Simulation summary

We ran PET-OMat-S (machine-learned potential) on ordered Ba0.5Sr0.5Pb (Pm, monoclinic) and found that its mixing energy relative to BaPb and SrPb in the Cmcm structure is 9.476 meV/atom.